Computed values

| Crystal | Case | Theory | Remark | NQCC C_Q for ¹⁷O [MHz] |
|---|---|---|---|---|
| low-density amorphous InGaZnO4 (5.53 g/cm³) | O atom (bonded to 3 In; 3.86 Å from the defect) at an O vacancy (charge +2; the missing O was bonded to 3 In; nearest metals In at 2.3 Å, In at 2.4 Å, In at 3.0 Å, Ga at 3.5 Å and In at 3.6 Å) | LAK on r2SCAN geometries | such values missed their lab check; a learned potential made the glass; includes a lasting rearrangement of the glass | 4.13 |